ordered Cd<sub>0.75</sub>Mg<sub>0.25</sub>Se<sub>0.5</sub>S<sub>0.5</sub> in R3m, 2:2 superlattice; PET-MAD-S 1.6 (machine-learned potential); C<sub>44</sub>: 13.84 GPa; highest phonon frequency at q = 0 for the cell used in the calculation: 362.9 1/cm; ν<sub>VRH</sub>: 0.368; longitudinal acoustic velocity (polycrystalline average): 4.030 km s⁻¹; polycrystalline shear wave velocity: 1.840 km s⁻¹; Debye temperature from elastic constants: 207.4 K
FeRh<sub>3</sub> in P6<sub>3</sub>/mmc; GGA-PBEsol; calculated density: 11.58 g/cc; average distance from each atom to its closest neighbor: 2.617 angstrom; unit-cell edge length a: 5.325 angstrom; c: 4.258 angstrom; mean Fe–neighbor distance (12 nearest neighbors): 2.639 angstrom
ZnAuMg<sub>2</sub>Ba in I4mm; r2SCAN-L; calculated band-gap energy: 0.00 eV
HfZrIr3Ni3 in Pmmm, 2 + 2 superlattice; MACE-MPA-0 (machine-learned potential); K<sub>0</sub>: 218 GPa
Zn<sub>3</sub>Pt in I4/mmm; optB88-vdW; formation energy: -0.51 eV atom⁻¹
CsRbC2N2 in Pm, 1 + 1 superlattice; r²SCAN; formation energy: -0.42 eV atom⁻¹
BiCdBaH in P4/nmm; M08-SO; calculated band-gap energy: 2.24 eV
ordered SrNiCuSi<sub>0.5</sub>Ge<sub>0.5</sub> in P3m1, 2:2 superlattice; r²SCAN (remark: doubtful: differences from other cells or methods may come from unequal k-meshes, smearings or other settings); DOS within ~0.4 eV of E<sub>F</sub>: 0.455 states/eV per atom
NiPdFe<sub>3</sub>Mn in Pm; HSE (remark: doubtful: it includes the strain energy of another functional's geometry); formation energy: 0.08 eV atom⁻¹
AuAgP<sub>2</sub>O<sub>4</sub> in Pm, 1:1 superlattice; RPA@r2SCAN; formation energy: -1.12 eV atom⁻¹
Cu<sub>2</sub>Pd<sub>3</sub>Sb in Cmmm; HSE; DOS within ~0.4 eV of E<sub>F</sub>: 0.276 states/eV per atom
Ta2Rh2Cu2Ni3Pt3 in R3m, 2 + 2 superlattice; r²SCAN; DOS within ~0.4 eV of E<sub>F</sub>: 0.890 states/eV per atom